Computed values

According to r²SCAN+rVV10, the reaction [C4H9S]* + ZrCl4 → Cl* + [C4H9S]ZrCl3* at a full inhibitor layer of butanethiol (bound by BuSH → C4H9S* + ½ H2; 6.1 per nm²), less one molecule per cell, on bare W(110) (1.48 nm² cell) (remark: the reference layer relaxed to a lower form) has a partial charge of the reacting W atom at the transition state from Bader analysis of -0.18 e, a partial charge of the reacting S atom at the transition state from Bader analysis of -0.69 e, a partial charge of the reacting Zr atom at the transition state from Bader analysis of 2.06 e and a partial charge of the reacting Cl atom at the transition state from Bader analysis of -0.67 e.